Calculated properties

Q: What does PBEsol on HSE06 geometries give for the S_Si–Ni_i complex in silicon-I (charge +1, spin 1/2, about C1 symmetry, nucleus: Si with 1 S at 2.32 Å and 3 Si at 2.34 to 2.37 Å, 4.21 Å from the atom with the most spin) (remark: the isotropic part lacks core polarization)?
A: The ²⁹Si a_iso is -6.56 MHz and the ²⁹Si dipolar hyperfine coupling T (A∥ = a_iso + 2T) is -5.88 MHz.

Q: What does HSE06 on r2SCAN geometries give for a Ga atom (bonded to 5 O; 3.27 Å from the defect) at interstitial H (charge -1; as a hydroxyl; nearest metals Zn at 2.4 Å, Zn at 2.5 Å, In at 2.6 Å, Ga at 2.9 Å and Ga at 3.3 Å) in a-InGaZnO (In:Ga:Zn = 2:3:1) (remark: such values missed their lab check; a learned potential made the glass; metals trap two of the electrons, and in HSE06 such forms are almost never as stable as charge +1; includes a lasting rearrangement of the glass)?
A: The ⁷¹Ga quadrupole coupling C_Q (eQV_zz/h) is -9.9 MHz.

Q: What does r2SCAN give for a Zn atom (bonded to 4 O; 3.88 Å from the defect) at an O vacancy with one H 2.8 Å away (charge -1; as H on metal; the missing O was bonded to 1 In, 1 Ga and 2 Zn; the metals nearest to the vacant site are Ga at 1.5 Å, In at 1.8 Å, Zn at 2.7 Å, Zn at 2.9 Å and Zn at 3.0 Å) in a-InGaZnO (In:Ga:Zn = 3:1:2) (remark: such values missed their lab check; a learned potential made the glass; it may ionize in a larger cell; metals trap two of the electrons, and in HSE06 such forms are almost never as stable as charge +1)?
A: The ⁶⁷Zn quadrupole coupling constant (C_Q) is 15.0 MHz and the η_Q is 0.85.

Task: estimate the r2SCAN result for the Cu-C pair (Cu on Rh's site and interstitial C) in Rh (Fm-3m) (108-site supercell, 4.27 Å apart, sharing 1 host neighbour, C beside 6 Rh).
Answer: relaxation volume difference ΔΩ_rel (pair minus sum of isolated defects) -0.1 Å3, largest shift in position of any host atom 0.12 Å, partial charge on copper from Bader analysis 0.23 e, minimum Cu-Rh distance 2.62 Å, off-center displacement of Cu 0.03 Å and partial charge on carbon from Bader analysis -0.55 e

Q: What does r2SCAN-D4/SMD//B3LYP-D4 give for aqueous-phase HCl attack cleaving the Ge–N linkage of the GeF3-NHGe(OH)3 cluster representing an oxidized germanium nitride surface (3 additional explicit water molecules, 1 M preassociated etchant, associative pathway) (remark: this method missed its lab check)?
A: The Gibbs free energy of the fourth intermediate (adduct) relative to the separated reactants at 25 °C is -61.5 kJ mol⁻¹ and the Gibbs free energy of the product complex relative to the separated reactants at 25 °C is -67.4 kJ mol⁻¹.

Q: What does r2SCAN ΔSCF give for the Sr_Hf–F_i complex in baddeleyite-type hafnium oxide (charge -3, atom: Sr with 7 O at 2.31 to 2.52 Å and 1 F at 2.48 Å, part of the defect) (remark: such values missed their lab check, which had only other elements)?
A: The Sr 3d core-level binding energy shift relative to substitutional Sr on the Hf site in charge state -2 is 0.10 eV, the initial-state contribution to the Sr 3d core-level shift relative to substitutional Sr on the Hf site in charge state -2 is 0.09 eV and the final-state contribution to the Sr 3d core-level shift relative to Sr on the Hf site in charge state -2 is 0.01 eV.

Q: What does r2SCAN give for a Mg_i center in zinc-blende ZnS (remark: this charge state isn't settled)?
A: The r_min(Mg–S), charge state q = +1 is 2.42 Å.

Task: estimate the HSE06 result for a Pd_Zr center in m-zirconia (charge +1, spin 1/2, about C1 symmetry, nucleus: O with 1 Pd at 2.00 Å and 2 Zr at 2.36 to 2.39 Å, with the most spin) (remark: a lower, rearranged state exists).
Answer: isotropic ¹⁷O hyperfine constant A_iso -56.4 MHz, anisotropic ¹⁷O hyperfine coupling constant b (A∥ = a + 2b) -127 MHz, ¹⁷O nuclear quadrupole coupling e²Qq/h -12.6 MHz, quadrupolar asymmetry parameter η_Q 0.84, ∫(ρ↑ − ρ↓) dV over the atom's Voronoi cell 0.878 electrons and l = 0 projected spin population in the atom's PAW sphere 0.013 electrons

Q: What does rev-vdW-DF2 give for the reaction Al(N(CH3)2)* → Al* + N(CH3)2* on Al/Rh-terminated RhAl(110) precovered with 4.0 Cl per nm² (periodic surface cell of 1.01 square nanometres) (remark: this method missed its lab check on clean surfaces' barriers; the layer rearranges into a higher form than its reference, and a lower one may exist; an adsorbed state may be short-lived; the barrier may be too high, as the path starts above the reactants' lowest state)?
A: The reverse activation energy relative to the separately adsorbed products is 0.31 eV.

Q: What does HSE06 on r2SCAN geometries give for a Zn atom (bonded to 4 O; 3.98 Å from the defect) at an O vacancy with one H 2.9 Å away (charge -1; as H on metal; the missing O was bonded to 2 In, 1 Ga and 1 Zn; the metals nearest to the vacant site are Ga at 1.6 Å, In at 1.9 Å, Zn at 2.3 Å, In at 2.3 Å and Zn at 3.0 Å) in a-InGaZnO (In:Ga:Zn = 2:1:1) (remark: such values missed their lab check; a learned potential made the glass; it may ionize in a larger cell; metals trap two of the electrons, and in HSE06 such forms are almost never as stable as charge +1; the sign means little, as η is near 1)?
A: The ⁶⁷Zn quadrupole coupling constant (C_Q) is -12.9 MHz.

Task: estimate the RPBE//rev-vdW-DF2 result for the reaction Co(CO)4(g) + SiH3N(CH3)2(g) → CoSi(s) + CH3NCH2(g) + 4 CO(g) + 2 H2(g) (remark: this method missed its lab check, putting depositions too far uphill).
Answer: electronic energy change of the reaction, ΔE 2.28 eV, Gibbs reaction energy at 200 °C, all gases at 1 bar each -1.14 eV, Gibbs reaction energy at 300 °C, all gases at 1 bar each -1.76 eV and Gibbs reaction energy at 400 °C, all gases at 1 bar each -2.39 eV

Q: What does r2SCAN-D4//ωB97X-D3(BJ) give for the gas-phase dissociative ionization e⁻ + Zr(OMe)4(NCMe) → Zr(OMe)3(NCMe) + OCH3⁺ (rearranged) + 2 e⁻ (NCMe: acetonitrile) (remark: not checked against measurements)?
A: The 0 K thermochemical limit for the reaction is 11.25 eV.

Task: estimate the r2SCAN+rVV10 result for the reaction GaI* + 2 F* → GaF2I(g) at the added Ga atom (originally bonded to 6 F) on GaF3(01-12) with one added GaF3 unit (in-plane supercell area: 2.01 nm2) (remark: not checked against measurements).
Answer: energy change on desorption of the etch product 2.83 eV

Q: What does HSE06 on r2SCAN+rVV10 geometries give for calcium-doped HfO2 in the polar Pca2_1 phase, Ca on 6.25% of cation sites with compensating V_O on 3.12% of O sites (in-plane lattice fixed to the polar phase's (111) plane at -2% biaxial strain, most stable orientation of this phase, one Hf30Ca2O62 special quasirandom structure) (remark: not checked against measurements)?
A: The computed VBM–CBM gap (counting any defect levels) is 5.16 eV.

Task: estimate the optB86b-vdW on r2SCAN geometries result for osmium diffusion by exchange with a vacancy in cubic cobalt disilicide (Fm-3m) (Co-site species + V_Co pair, chemical-potential range cut off by elemental precipitation or spontaneous vacancies, stability against other compounds not imposed) (remark: the same calculation in r2SCAN missed its lab check; an upper bound; diffusion in real samples may be far faster).
Answer: Q with thermal equilibrium vacancies (Co-rich limit) 4.07 eV and Q with thermal equilibrium vacancies (Si-rich limit) 2.72 eV

Task: estimate the r2SCAN ΔSCF on r2SCAN+rVV10 geometries result for a Cl atom (bonded to Al; accepting an H bond from N; one of 3 alike) of intact adsorbed AlCl3 on a-Si2N2O with 1.7 NH2/nm², 3.4 OH/nm² and 3.4 NH/nm² (coverage = 0.85/nm2) (remark: its lab check passed, but had no case like this; one small patch, and a learned potential made the glass; the surface is metastable, as it has a lower form; a bond of the surface opens).
Answer: Cl 2p3/2 core ionization energy (relative to the vacuum level of the surface with no adsorbate, calibrated using one experimental peak) 203.25 eV